Calculated properties

amorphous InGaZnO4 of low density (4.75 g/cm³), Ga atom (bonded to 5 O at 1.85 to 2.02 Å), defect-free, quenched sample 6 by LAK on r²SCAN geometries (remark: such values missed their lab check; a learned potential made the glass) => quadrupole coupling C_Q of ⁷¹Ga -10.4 MHz
amorphous SiO$_{2}$ with 4.1 OH groups/nm², O atom (in a molecule with no bond to the surface; bonded to H and P) of intact adsorbed BuPO3H2, surface coverage 0.69 nm⁻² by r²SCAN on r²SCAN+rVV10 geometries (remark: one small patch, and a learned potential made the glass; the surface is metastable, as it has a lower form) => Bader charge of O (ground state) -1.41 e, Bader charge of O (with the core hole, counting its charge) -0.84 e, adsorbate's gain of Bader electrons with the core hole (which overstates the charge transfer) 0.07
reaction Ru(Me-amd)2(CO)2(g) + 5 CH3CH2OH(g) → Ru(s) + 5 CH3CHO(g) + 2 CH2CO(g) + 2 N2(g) + 6 CH4(g), Me-amd: N,N'-dimethylacetamidinate by r²SCAN+rVV10//rev-vdW-DF2 (remark: this method missed its lab check, putting depositions too far uphill) => electronic reaction energy 2.78 eV, reaction free energy with each gas at 1 bar (200 °C) -4.60 eV, reaction free energy with each gas at 1 bar (300 °C) -5.90 eV, reaction free energy with each gas at 1 bar (400 °C) -7.18 eV